Computed values

bare Ru(0001), surface Ru atom (bonded to 9 Ru, and to Si of the adsorbate; level with the adsorbate-free surface's top heavy atom) beside the adsorbed product of the step SiCl4 → SiCl3* + Cl*, coverage 0.99 per nm² by r2SCAN+rVV10 (remark: the product may have lower forms) → smallest bond length d(Ru–Ru) 2.60 Å, maximum Ru–Ru bond length 2.74 Å, surface–adsorbate Ru–Si bond length 2.28 Å